α-cristobalite SiO₂(101) surface with 4.9 single silanol groups/nm², reaction O-WF5* + HCOOH → O-WF4(O2CH)* + HF (co-reactant's ligand exchange; following O-H* + WF6 → O-WF5* + HF; the grafted W is bonded to one O of the surface), 1.63 nm² cell / transition-state theory on HSE06-D3(BJ)//r²SCAN+rVV10 (remark: r2SCAN+rVV10 missed its lab check on barriers; a higher saddle may lie on the way; the products lie above the transition state) / common logarithm of the rate coefficient in s⁻¹ for reaction from the adsorbed state at T = 300 °C 2.3 / common logarithm of the rate coefficient in s⁻¹ for reaction from the adsorbed state at T = 400 °C 3.7